α-cristobalite SiO2(101) terminated by 4.9 non-geminal single silanol groups per nm², reaction O-InMe2* + H2O + H2O → O-InMe(OH)* + CH4 + H2O (co-reactant's ligand exchange; following O-H* + InMe3 → O-InMe2* + CH4; the grafted In is bonded to one O and one OH of the surface), 1.63 nm² cell by transition-state theory on rev-vdW-DF2//r2SCAN+rVV10 (remark: r2SCAN+rVV10 missed its lab check on barriers) => log10 k_ads→TS (k in s⁻¹) at 100 °C 0.2, log10 k_ads→TS (k in s⁻¹) at 200 °C 2.9, log10 k_ads→TS (k in s⁻¹) at 300 °C 4.6, log10 k_ads→TS (k in s⁻¹) at 400 °C 5.9
Si(001)-(2×1):H, reaction H* + H* → H2(g) (recombinative desorption; both atoms leave one Ge atom) with both atoms from the first of two neighbouring top atoms that aren't dimerised (GeH-H and GeH-H), 2.36 nm² cell by transition-state theory on r2SCAN+rVV10 (remark: this method missed its lab check on barriers) => log₁₀ of the first-order rate constant for barrier crossing at 400 °C, in s⁻¹ 1.7, log₁₀ of the first-order rate constant for barrier crossing at 600 °C, in s⁻¹ 4.4, log₁₀ of the first-order rate constant for barrier crossing at 800 °C, in s⁻¹ 6.2, log₁₀ of the first-order rate constant for barrier crossing at 1000 °C, in s⁻¹ 7.4
H-covered Si(111) surface, apart from the reacting sites, reaction CH3* + H* → CH4(g) (recombinative desorption) at two neighbouring top atoms (Ge-CH3 and Ge-H), 1.15 nm² cell by transition-state theory on HSE06-D3(BJ)//r2SCAN+rVV10 (remark: r2SCAN+rVV10 missed its lab check on barriers; a state with two lone dangling bonds may have a lower, spin-polarized form) => log₁₀ of the first-order rate constant for barrier crossing at 400 °C, in s⁻¹ -6.2, log₁₀ of the first-order rate constant for barrier crossing at 600 °C, in s⁻¹ -1.7, log₁₀ of the first-order rate constant for barrier crossing at 800 °C, in s⁻¹ 1.1, log₁₀ of the first-order rate constant for barrier crossing at 1000 °C, in s⁻¹ 3.0